ωB97M-V//r2SCAN+rVV10 predicts that the reaction H2O → OH* + H* (dissociative adsorption) on clean rutile TiO2(110) (1.15 nm² cell) (remark: not checked against measurements; sensitive to the slab's thickness) has an E_ads of the unreacted molecule (negative = bound) of -1.10 eV and an energy of reaction, from isolated reactants to product of -1.32 eV.
r2SCAN+rVV10 predicts that the etch step CF3I(g) → CF3 (on 1 O and 1 Zr) + I (on 2 Zr), with the surface's O-Zr formed (CF3I breaking its C-I bond) on clean (001) facet of m-ZrO2 (1.07 nm² cell) (remark: not checked against measurements; the surface is metastable, as it has a lower form) has an adsorption energy E_ads prior to reaction, with negative values for exothermic adsorption of -0.74 eV and a reaction energy referenced to the separated reactants of -2.81 eV.
HSE06-D3(BJ)//r2SCAN+rVV10 predicts that the reaction Si-H* + CoCp(CO)2 → Si-Co(CO)2* + CpH (ligand exchange on a hydrogen-ended surface) on silicon (100)-(2×1) surface, dimer dangling bonds each saturated by one H (1.18 nm² cell) (remark: not checked against measurements) has an E_ads of the unreacted molecule (negative = bound) of -0.50 eV, a net reaction energy including product desorption, from separated reactants to separated products of 0.44 eV, an energy change from separated reactants to products still adsorbed on the surface of -0.62 eV and a product desorption energy of 1.06 eV.
ωB97M-V//r2SCAN+rVV10 gives the reaction O-H* + SiH3(NiPr2) → O-SiH3* + HNiPr2 (first ligand exchange) on bixbyite-structure In2O3(111) surface hydroxylated with 3.4 bridge-bonded OH per nm² (1.78 nm² cell) (remark: not checked against measurements) an E_ads of the unreacted molecule (negative = bound) of -0.86 eV, a net reaction energy including product desorption, from separated reactants to separated products of 0.10 eV, an overall reaction energy at the best site found, separated reactants to separated products of -0.92 eV, an energy change from separated reactants to products still adsorbed on the surface of -1.21 eV and a product desorption energy of 1.31 eV.
rev-vdW-DF2//r2SCAN+rVV10 predicts that the reaction Sn-O-H* + SiMe3(NMe2) → Sn-O-SiMe3* + HNMe2 (next cycle's ligand exchange; following O-H* + SnCl4 → O-SnCl3* + HCl and then O-SnCl3* + H2O → O-SnCl2(OH)* + HCl and then O-SnCl2(OH)* + H2O → O-SnCl(OH)2* + HCl and then O-SnCl(OH)2* + H2O → O-Sn(OH)3* + HCl; the grafted Sn is bonded to one O and one OH of the surface) on OH-terminated α-cristobalite SiO2(101) with 4.9 OH nm⁻² as single silanols (1.63 nm² cell) (remark: not checked against measurements; includes a rearrangement of the surface; other bonds change too; the reference surface relaxed to a lower form; the starting fragment isn't quite the equation's) has a binding energy of the reactant to the surface (negative if bound) of -0.45 eV.
r2SCAN+rVV10 predicts that the ligand transfer F* + SiHCl3 → Cl* + SiHFCl2, which hands Cl to a top La atom (originally bonded to 9 F) on (0001) LaF3 (1.33 nm² cell) (remark: not checked against measurements; other bonds change too) has an adsorption energy E_ads prior to reaction, with negative values for exothermic adsorption of -0.76 eV, a reaction energy ΔE = E(separated products) − E(separated reactants) of -0.63 eV, a reaction energy with products still adsorbed, relative to the separated reactants of -1.15 eV and an E_des of the gaseous product of 0.52 eV.
r2SCAN+rVV10 predicts that the reaction O-H* + Ni(iPr-amd)2 → O-Ni(iPr-amd)* + HiPr-amd (first ligand exchange; iPr-amd = N,N'-diisopropylacetamidinato) on hydroxylated m-HfO2(-111) (2.3 terminal OH nm⁻², 2.3 bridging OH nm⁻²) (1.31 nm² cell) (remark: not checked against measurements; crowded by its periodic images) has an E_ads of the unreacted molecule (negative = bound) of -1.99 eV.
HSE06-D3(BJ)//r2SCAN+rVV10 predicts that the etch step HBr(g) → Br (on 1 Al) + H (on 1 O), with the surface's O-Al and O-Al parted (HBr splitting its H-Br bond, starting over Al and O) on a-Al2O3 with a surface fluorine concentration of 7.2 at./nm² (1.11 nm² cell) (remark: not checked against measurements; one patch of a glass that a learned potential made; the surface is metastable, as it has a lower form) has an adsorption energy ΔE_ads of the unreacted species (more negative = more strongly bound) of -0.68 eV.
HSE06-D3(BJ)//r2SCAN+rVV10 gives the reaction N2H4(g) → NH2* + NH2* (dissociative adsorption; NH2 goes to the Al adatom and NH2 to the Al rest atom) at an adatom and the nearest rest atom (bare Al and bare Al) on clean AlN(0001)-(2×2) surface with Al adatoms (1.00 nm² cell) (remark: not checked against measurements; an electron probably moves on adsorption; the surface has already gained unpaired spins) an E_ads of the unreacted molecule (negative = bound) of -2.05 eV.
rev-vdW-DF2//r2SCAN+rVV10 gives the etch step (*Ge)2(*GeH)Ge• + COF2(g) → (*Ge)2(*GeH)GeF + COF(g) (the dangling bond taking F from COF2) on H-Ge(100) surface (2×1, 1 H on each dimer atom) (1.28 nm² cell) (remark: not checked against measurements) an adsorption energy ΔE_ads of the unreacted species (more negative = more strongly bound) of -0.19 eV, a reaction energy ΔE_r (free reactants → free products) of 0.51 eV, a relative energy of the adsorbed product state (separated reactants = 0) of 0.23 eV and a desorption energy of the gas-phase product of 0.28 eV.
r2SCAN+rVV10 predicts that the ligand transfer F* + SiCl3(CH3) → Cl* + SiFCl2(CH3), which hands Cl to a top Al atom (originally bonded to 5 F) on alpha-AlF3 (01-12), 5-fold coordinated site (1.92 nm² cell) (remark: not checked against measurements) has an adsorption energy E_ads prior to reaction, with negative values for exothermic adsorption of -0.86 eV and a reaction energy with products still adsorbed, relative to the separated reactants of -0.81 eV.
rev-vdW-DF2//r2SCAN+rVV10 predicts that the ligand transfer F* + AlCl(CH3)2 → CH3* + AlFCl(CH3), which hands CH3 to a top Sr atom (originally bonded to 7 F) on (111) SrF2 (1.29 nm² cell) (remark: not checked against measurements) has an adsorption energy E_ads prior to reaction, with negative values for exothermic adsorption of -1.69 eV, a reaction energy ΔE = E(separated products) − E(separated reactants) of 1.22 eV, a reaction energy with products still adsorbed, relative to the separated reactants of -0.63 eV and an E_des of the gaseous product of 1.85 eV.
HSE06-D3(BJ)//r2SCAN+rVV10 with a CCSD(T) cluster correction predicts that the reaction NH2(g) + H* → NH3(g) (abstraction by a radical) at a surface C atom on H-covered diamond(111) (0.88 nm² cell) (remark: not checked against measurements) has an E_ads of the unreacted molecule (negative = bound) of -0.11 eV, a net reaction energy including product desorption, from separated reactants to separated products of -0.29 eV, an energy change from separated reactants to products still adsorbed on the surface of -0.49 eV and a product desorption energy of 0.20 eV.
RPBE//r2SCAN+rVV10 gives the reaction O-H* + Sn(tBu)(NMe2)3 → O-Sn(tBu)(NMe2)2* + HNMe2 (first ligand exchange) on a-InGaZnO4 surface with an areal OH density of 6.9 × 10¹⁴ cm⁻² (1.16 nm² cell) (remark: not checked against measurements; one patch of a glass that a learned potential made) a binding energy of the reactant to the surface (negative if bound) of 0.55 eV, a reaction energy after byproduct desorption, relative to the separated reactants of 0.33 eV, a reaction energy ΔE at the best site sampled, with reactants and products at infinite separation of -0.61 eV, a relative energy of the adsorbed product state before desorption (separated reactants = 0) of 0.32 eV and a gaseous product desorption energy of 0.01 eV.
RPBE//r2SCAN+rVV10 predicts that the ligand transfer F* + CCl4 → Cl* + CFCl3, which hands Cl to the added Zr atom (originally bonded to 6 F) on β-ZrF4(100) with one added ZrF4 unit (1.54 nm² cell) (remark: not checked against measurements) has an adsorption energy E_ads prior to reaction, with negative values for exothermic adsorption of 0.34 eV, a reaction energy ΔE = E(separated products) − E(separated reactants) of 0.34 eV, a reaction energy with products still adsorbed, relative to the separated reactants of 0.70 eV, an E_des of the gaseous product of -0.36 eV and a reaction energy from the separated reactants to the separated products, in the surface's lowest form found of 0.14 eV.
RPBE//r2SCAN+rVV10 gives the etch step CF3I(g) → CF3 (on 1 O and 2 Sr) + I (on 2 Sr), with the surface's Ti-O, Sr-O and Sr-O parted (CF3I breaking its C-I bond) on bare tetragonal SrTiO3(001), SrO-ended (1.21 nm² cell) (remark: not checked against measurements) an adsorption energy E_ads prior to reaction, with negative values for exothermic adsorption of -0.52 eV and a reaction energy referenced to the separated reactants of -3.11 eV.
HSE06-D3(BJ)//r2SCAN+rVV10 gives the reaction PH2C(CH3)3(g) → PHC(CH3)3* + H* (dissociative adsorption; PHC(CH3)3 goes to the Ga atom and H to the As atom) at the two atoms of one dimer (bare Ga and bare As) on clean c(4×4)α-reconstructed GaAs(001) surface (the dimer is the middle one of its block, 1.28 nm² cell) (remark: not checked against measurements) an E_ads of the unreacted molecule (negative = bound) of -1.53 eV and an energy of reaction, from isolated reactants to product of -0.88 eV.
rev-vdW-DF2//r2SCAN+rVV10 predicts that the ligand transfer F* + SiBr(CH3)3 → Br* + SiF(CH3)3, which hands Br to a top Zn atom (originally bonded to 4 F and 1 O) on fluorinated wurtzite ZnO (10-10) surface with an F coverage of 11.9 nm⁻² (1.34 nm² cell) (remark: not checked against measurements; the surface is metastable, as it has a lower form) has an adsorption energy E_ads prior to reaction, with negative values for exothermic adsorption of -0.68 eV, a reaction energy ΔE = E(separated products) − E(separated reactants) of -1.08 eV, a reaction energy with products still adsorbed, relative to the separated reactants of -1.03 eV and an E_des of the gaseous product of -0.05 eV.
ωB97M-V//r2SCAN+rVV10 gives the ligand transfer F* + HCOOH → HCOO* + HF, which hands HCOO to a top Zn atom (originally bonded to 5 F) on (110) ZnF2 (1.65 nm² cell) (remark: not checked against measurements) an adsorption energy E_ads prior to reaction, with negative values for exothermic adsorption of -1.34 eV, a reaction energy with products still adsorbed, relative to the separated reactants of -0.81 eV and a reaction energy from the separated reactants to the separated products, in the surface's lowest form found of -0.62 eV.
HSE06-D3(BJ)//r2SCAN+rVV10 gives the reaction H2S(g) → SH* + H* (dissociative adsorption; SH goes to the Ga atom and H to the P atom) at two bonded surface atoms (bare Ga and bare P) on clean (110) surface of GaP (1.25 nm² cell) (remark: not checked against measurements) a binding energy of the reactant to the surface (negative if bound) of -1.05 eV and a reaction energy ΔE_r with respect to the isolated reactants of -1.34 eV.
HSE06-D3(BJ)//r2SCAN+rVV10 predicts that the etch step (*N)3SiF + H2O(g) → (*N)2SiF(OH) + *NH (H2O breaking the Si-N back bond) on β-Si3N4(10-10) slab capped with 4.5 NH2/nm² and 4.5 NH/nm² (1.32 nm² cell) (remark: not checked against measurements) has an adsorption energy ΔE_ads of the unreacted species (more negative = more strongly bound) of -0.65 eV and a product energy relative to the separated reactants at the best site found of -0.26 eV.
HSE06-D3(BJ)//r2SCAN+rVV10 gives the ligand transfer O* + SiF4 → O-SiF3* + F*, which hands F to a top Y atom (originally bonded to 5 O) on (111)-oriented bixbyite Y2O3 with a clean surface (1.94 nm² cell) (remark: not checked against measurements) an adsorption energy E_ads prior to reaction, with negative values for exothermic adsorption of -2.49 eV.
RPBE//r2SCAN+rVV10 predicts that the reaction NH2N(CH3)2(g) → NH2* + N(CH3)2* (dissociative adsorption; NH2 goes to the N rest atom and N(CH3)2 to the Ga adatom) at an adatom and the nearest rest atom (bare Ga and bare N) on clean GaN(000-1)-2×2 with Ga adatoms (1.05 nm² cell) (remark: not checked against measurements) has an E_ads of the unreacted molecule (negative = bound) of -1.05 eV and an energy of reaction, from isolated reactants to product of -1.74 eV.
HSE06-D3(BJ)//r2SCAN+rVV10 predicts that the etch step (*Si)2(*SiH)GeF + HF(g) → (*Si)2GeF2 + *SiH2 (HF breaking the Ge-Si dimer bond) on Si0.5Ge0.5(100) 2×1 with a single H bonded to each dimer atom (at a site where one Ge atom starts bonded to F at 1.76, Si at 2.40, Si at 2.41, Si at 2.45 Å, 1.22 nm² cell) (remark: not checked against measurements; one random arrangement of the alloy) has an adsorption energy E_ads prior to reaction, with negative values for exothermic adsorption of -0.49 eV.
r2SCAN+rVV10 gives the reaction P(SiH3)3(g) + Cl* → P(SiH3)2* + SiH3Cl(g) (exchange with a surface group; the two bonds swap partners) at a surface Sn atom next to Ge on Cl-covered Ge(001)-2×1 (2.56 nm² cell) (remark: not checked against measurements) an E_ads of the unreacted molecule (negative = bound) of -0.55 eV, a net reaction energy including product desorption, from separated reactants to separated products of -0.44 eV, an energy change from separated reactants to products still adsorbed on the surface of -0.53 eV and a product desorption energy of 0.09 eV.
RPBE//r2SCAN+rVV10 gives the reaction AlMe2(OiPr) → AlMe(OiPr)* + Me* (dissociative adsorption) on bare Co(0001) surface (0.84 nm² cell) (remark: not checked against measurements) an E_ads of the unreacted molecule (negative = bound) of -0.07 eV, an energy of reaction, from isolated reactants to product of -0.24 eV and an energy of the product at the best site found, relative to the separated reactants of -0.33 eV.
HSE06-D3(BJ)//r2SCAN+rVV10 predicts that the ligand transfer F* + SiCl2(CH3)2 → Cl* + SiFCl(CH3)2, which hands Cl to a top Li atom (originally bonded to 5 F) on (100) LiF (1.18 nm² cell) (remark: not checked against measurements) has an adsorption energy E_ads prior to reaction, with negative values for exothermic adsorption of -0.62 eV, a reaction energy with products still adsorbed, relative to the separated reactants of 0.11 eV and a reaction energy from the separated reactants to the separated products, in the surface's lowest form found of -0.28 eV.
r2SCAN+rVV10 gives the reaction CH4(g) → CH3* + H* (dissociative adsorption; CH3 goes to the In rest atom and H to the In adatom) at an adatom and the nearest rest atom (bare In and bare In) on clean InN(0001)-2×2 with In adatoms (1.30 nm² cell) (remark: not checked against measurements; its electronic state is in doubt; the surface has already gained unpaired spins) an E_ads of the unreacted molecule (negative = bound) of -0.32 eV.
RPBE//r2SCAN+rVV10 gives the reaction AsH2C(CH3)3(g) → AsHC(CH3)3* + H* (dissociative adsorption) at two atoms of one trimer (bare As and bare As) on bare InAs(111)B surface in its (2×2) phase (1.92 nm² cell) (remark: not checked against measurements) an E_ads of the unreacted molecule (negative = bound) of 0.24 eV and an energy of reaction, from isolated reactants to product of 0.68 eV.
RPBE//r2SCAN+rVV10 gives the ligand transfer O* + WOF4 → O-WOF3* + F*, which hands F to a top Mo atom (originally bonded to 6 O) on clean α-MoO3(010) (1.29 nm² cell) (remark: not checked against measurements; the slab may be too thin) an adsorption energy E_ads prior to reaction, with negative values for exothermic adsorption of 0.22 eV, a reaction energy referenced to the separated reactants of 1.63 eV and a lowest reaction energy found among the sites, separated reactants to product of 1.37 eV.
rev-vdW-DF2//r2SCAN+rVV10 predicts that the reaction Ta(NtBu)(NEt2)3 → Ta(NtBu)(NEt2)2* + NEt2* (dissociative adsorption) on pristine TiN(100) surface (1.16 nm² cell) (remark: not checked against measurements) has an E_ads of the unreacted molecule (negative = bound) of -2.30 eV, an energy of reaction, from isolated reactants to product of -1.69 eV and an energy of the product at the best site found, relative to the separated reactants of -2.34 eV.
HSE06-D3(BJ)//r2SCAN+rVV10 predicts that the reaction Ga(C2H5)3(g) → Ga(C2H5)2* + C2H5* (dissociative adsorption; Ga(C2H5)2 goes to the Sb atom and C2H5 to the In atom) at two bonded surface atoms (bare In and bare Sb) on bare InSb(110) surface (1.80 nm² cell) (remark: not checked against measurements) has an E_ads of the unreacted molecule (negative = bound) of -1.09 eV and an energy of reaction, from isolated reactants to product of -1.32 eV.